DFT results

| Crystal | Space group | Case | Theory | Net spin moment of the cell [μB] | Largest spin moment on one atom [μB] |
|---|---|---|---|---|---|
| AlInCuO₄ | R3m | neutral Al-on-Cu antisite defect (Al_Cu), 28-atom simulation cell | BLYP | 2 | 0.450 |